Formula  Case  Functional  Zero-point vibrational energy [eV]
gaseous OsF2  name: osmium difluoride  ωB97X-D3(BJ)  0.101
gaseous FNO2⁺  doublet, in loosely held pieces, cation of: nitryl fluoride  ωB97X-D3(BJ)  0.343
gaseous AlH2(NEt2)  name: (diethylamido)dihydridoaluminium  ωB97X-D3(BJ)  4.193
gaseous Si(SiMe3)F3⁺  doublet, cation of: trifluoro(trimethylsilyl)silane  ωB97X-D3(BJ)  3.272